DFT results

PBEsol+D3(BJ) predicts that monoclinic Cd4 S5 Te3 Zn4 (Cm) has a CBM effective mass of 0.12 mₑ.
HSE06 hybrid DFT gives orthorhombic Cu1 F3 Na1 (001) (Pnma) (film 5.4 angstroms in thickness) a computed E_g of 4.24 eV.
SOGGA11 gives neutral V_Cs in cubic As1 Br6 Cs2 Na1 (Fm-3m) (30-atom supercell, elemental reference states) (remark: doubtful: it includes the strain energy of another functional's geometry) an energy of formation of 3.58 eV.
rev-vdW-DF2 gives hexagonal Al2 Hf1 Pd4 Ti1 (P-6m2) (remark: doubtful: it includes the strain energy of another functional's geometry) a formation energy per atom of -0.76 eV atom⁻¹.